Computed values

ScGaN2 (P3m1), at 3 GPa / PBEsol / average volume per atom 12.6 Å³/atom